First-principles data

With HSE06+D3, we obtain for C2H6Hg [P21/c] a mean distance from the Hg site to its 2 nearest neighbours of 2.106 Å. With PBEsol, we obtain for FrHgCu2S2 [C2/m] a mean distance from the Hg site to its 2 nearest neighbours of 2.633 Å.